Computed values

Q: What does ωB97X-D3(BJ) give for gaseous ZnCl2(NMe3)⁺ (doublet, in loosely held pieces, cation of: dichloro(trimethylamine)zinc)?
A: The shortest d(Zn–Cl) is 2.066 Å and the internuclear separation R(Zn–N) is 5.383 Å.

Q: What does ωB97X-D3(BJ) give for gaseous ZnCl2(AsH3)⁺ (doublet, in loosely held pieces, cation of: (arsine)dichlorozinc) (remark: DFT may falsely share the charge between the ion's pieces)?
A: The shortest d(Zn–Cl) is 2.056 Å and the internuclear separation R(Zn–As) is 4.155 Å.

Task: estimate the ωB97X-D3(BJ) result for gaseous ZnCl2(NHMe2)⁺ (doublet, in loosely held pieces, cation of: dichloro(dimethylamine)zinc).
Answer: shortest d(Zn–Cl) 2.064 Å and internuclear separation R(Zn–N) 4.931 Å